First-principles data

## AgScSr₂F₈ [I4/mmm]
MS0 results
remark: doubtful
directional harmonic mean hole mass ⟨1/mh*⟩⁻¹: 6.628 m_e

## LaLiSe₂ [R-3m]
SevenNet-l3i5 (machine-learned potential) results
remark: without LO-TO splitting
highest Γ-point phonon frequency: 215 1/cm